Computed values

compound & space group & case & functional & remark & magnetic moment per atom [μB per atom] \\
\hline
CoPt4Pd & P4/mmm & - & HSE & - & 0.69 \\
CrRh2Te4 (chromium rhodium telluride) & C2/m & - & GGA-PBEsol & - & 0.45 \\
GdPdSb (gadolinium palladium antimonide) & P6_3mc & (10-10) surface plane, 15.8 Å thin film & r²SCAN & - & 2.34 \\
Fe-Co-Pt compound Fe5CoPt4 & Pmmm & (110) surface plane, 8.6 Å thin film & HSE & doubtful: the run may have ended in a false, metastable or unconverged electronic or spin state & 1.96 \\
Mn-Fe-Pt-Al compound MnFePtAl3 & I4/mmm & - & BEEF-vdW & - & 0.30 \\
Ti-Au compound Ti3Au5 & P4/mmm & - & HSE & - & 0.34 \\
Ta-Co-Ni compound TaCoNi & I4mm & (100) surface plane, 4.7 Å thin film & r²SCAN & - & 0.23 \\
Ni-Zn compound Ni4Zn & - & (110)-oriented slab, parent-cubic {210} orientation, thickness of about 12 Å, with replacement of the outermost nickel by cobalt & GGA-PBEsol & - & 0.50 \\